gas-phase fragmentation of the PtO(OH)⁻ anion to Pt(OH)⁻ and atomic oxygen; ωB97M-V//ωB97X-D3(BJ) (remark: not checked against measurements); ΔE of dissociation at 0 K 5.29 eV